1. Al6Si5 [R-3c], +1% uniaxial strain along [0001]: DFT (LDA) hole eff. mass (directional harmonic avg.) 0.340 m_e, strain energy 0.855 meV/atom, σ (uniaxial, tension positive) 1.475 GPa
2. MgMoN2 [P63/mmc], +1.5% biaxial strain in the (0001) plane: optB88-vdW hole eff. mass (directional harmonic avg.) 0.416 m_e